DFT-r2SCAN gives SrInGaO4 (Imma) a directional harmonic mean hole mass ⟨1/mh*⟩⁻¹ of 2.286 m_e, a VRH shear modulus G of 30.98 GPa, an aggregate Young's modulus Y (VRH) of 86.45 GPa, a mixing enthalpy with respect to Fd-3m SrIn2O4 and Fd-3m SrGa2O4 of 7.801 meV/atom, a Poisson's ratio from the Hill-averaged bulk and shear moduli of 0.395 and a longitudinal sound speed in the polycrystalline material of 5.557 km/s.
DFT-HSE06 gives Co5Cu(11-20) (P-6m2, No. 187) (film thickness 4.9 Å) (remark: doubtful: the run may have ended in a false, metastable or unconverged electronic or spin state) an average DOS within approximately ±0.2 eV of the Fermi level of 0.183 states/eV per atom, a spin polarization P close to the Fermi level of 57.15 % and a maximum site-projected spin moment of 2.243 μ_B.